Computed values

* Th5Bi3 in P6_3/mcm: DFT-r2SCAN density of states N(E) averaged over approximately EF ± 0.4 eV 1.109 states/eV per atom
* FeCl2 (100) in P4_2/mnm, 5.9 Å slab: DFT-PBE (remark: not the ground state) total magnetic moment per atom 1.33 μB per atom